Calculated properties

We ran r2SCAN on a neutral Mo interstitial in ZrMoN2 in P-6m2 (32-atom cell, from the pure elements) and found that its ΔE_f is 4.12 eV.

When a sheet of BiSbTe3 in R3m (1 layer) is calculated with HSE03, the calculated band gap E_g is 1.03 eV.

We ran TM on an isolated sheet of lithium palladium iodide Li2PdI6 and found that its CBM depth below vacuum is 5.30 eV.

When the (100) surface of Ca2MgPAs in Cmc21 (8.4 Å film) is calculated with PBEsol, the valence band maximum below the vacuum level is 3.76 eV.